First-principles data

* In2Al4P3As3 [Cm]: PET-OMat-S (machine-learned potential) formation energy from the elements -0.43 eV atom⁻¹
* NaO3Br [P213], (001) face, slab thickness = 6.7 Å: DFT-PBE ionisation energy 6.46 eV
* ordered W0.5Mo0.5Si2 [Cmmm], (010) face, slab thickness = 15.6 Å: DFT-PBEsol mean nearest-neighbour distance 2.558 Å, slab thickness between the outermost nuclei 14.16 Å, minimum interatomic distance 2.503 Å
* TlGeI3 [Cmcm], neutral iodine vacancy (site 2 of 2), relative to the pure elements, supercell of 30 atoms: DFT-PBEsol (remark: doubtful: it includes the strain energy of another functional's geometry) defect formation enthalpy ΔH_f 2.58 eV